{"formula": "cubic MgFe₃C", "sg": "#221", "xc": "PBEsol+SOC", "calculated electronic band gap [eV]": 0.00}
{"formula": "L12 NbAl₃", "xc": "PBEsol", "calculated electronic band gap [eV]": 0.00, "experiment": "NbAl3 (tI8 (Al3Ti type), I4/mmm): band gap = 0 eV (a metal, no gap)"}
{"formula": "Sr2AgGa", "sg": "P4/mmm", "xc": "v2-sregTM", "calculated electronic band gap [eV]": 0.00}
{"formula": "tetragonal Hf₅N₄(100) surface", "sg": "#87", "case": "t_film = 7.1 Å", "xc": "HSE06", "calculated electronic band gap [eV]": 0.00}
{"formula": "orthorhombic TiAg₄", "sg": "#71", "xc": "PBEsol", "remark": "doubtful: it relaxed to a cell whose proportions differ from the given one's by over 8%", "calculated electronic band gap [eV]": 0.00}
{"formula": "La4Ti2N4TeS3", "sg": "Amm2", "xc": "HSE06", "calculated electronic band gap [eV]": 1.26}
{"formula": "ErAgTe2", "sg": "P-421m", "case": "(100) surface, 3.5 Å film", "xc": "PBEsol+U+SOC", "calculated electronic band gap [eV]": 0.00}
{"formula": "orthorhombic CuBiO₃(100) surface", "sg": "#62", "case": "t_film = 9.9 Å", "xc": "PBEsol+DMFT", "calculated electronic band gap [eV]": 0.00}
{"formula": "Hg2SO4", "sg": "P2/c", "xc": "rev-vdW-DF2", "calculated electronic band gap [eV]": 1.84}
{"formula": "tetragonal AlBN₂(100) surface", "sg": "#115", "case": "t_film = 12.6 Å", "xc": "HSE12s", "calculated electronic band gap [eV]": 3.74}
{"formula": "rhombohedral La₄AgZn₂Al", "sg": "#166", "xc": "mBEEF", "calculated electronic band gap [eV]": 0.00}
{"formula": "hexagonal Mg₂RhAl₃", "sg": "#194", "xc": "r²SCAN", "calculated electronic band gap [eV]": 0.00}
{"formula": "tetragonal ZrSnSiGeO₈", "sg": "#119", "xc": "PBEsol", "calculated electronic band gap [eV]": 2.88}
{"formula": "LaAg2Zn", "sg": "R-3m", "case": "(11-20) surface, 11.4 Å film", "xc": "r²SCAN", "calculated electronic band gap [eV]": 0.00}
{"formula": "tetragonal GaBN₂", "sg": "#115", "xc": "DD-r2SCANH", "calculated electronic band gap [eV]": 4.95}
{"formula": "rhombohedral Sc₄Au₃In(112̄0) surface", "sg": "#166", "case": "t_film = 4.8 Å", "xc": "r²SCAN", "calculated electronic band gap [eV]": 0.00}
{"formula": "monoclinic Rb₂Na₃Br₅(010) surface", "sg": "#12", "case": "t_film = 4.5 Å", "xc": "HSE12s", "calculated electronic band gap [eV]": 5.27}
{"formula": "Be2Zn3Se5", "sg": "R3m", "case": "(11-20) surface, 3.8 Å film", "xc": "HSE06", "calculated electronic band gap [eV]": 3.89}
{"formula": "rhombohedral MgRh₂Bi₄(101̄1) surface", "sg": "#166", "case": "t_film = 3.9 Å", "xc": "HSE06", "calculated electronic band gap [eV]": 0.00}
{"formula": "TiCo2Ga3", "sg": "Cmcm", "xc": "HSE06", "calculated electronic band gap [eV]": 0.00}
{"formula": "monoclinic Ba₂SrTaO₆(010) surface", "sg": "#12", "case": "t_film = 6.0 Å", "xc": "HISS", "calculated electronic band gap [eV]": 0.00}
{"formula": "monoclinic NbTe₃", "sg": "#11", "xc": "r2SCAN+rVV10", "calculated electronic band gap [eV]": 0.00}
{"formula": "tetragonal TiIrAl₂(100) surface", "sg": "#119", "case": "t_film = 9.7 Å", "xc": "HSE06", "calculated electronic band gap [eV]": 0.00}
{"formula": "tetragonal HfZrTi₂N₄", "sg": "#99", "xc": "LDA", "calculated electronic band gap [eV]": 0.00}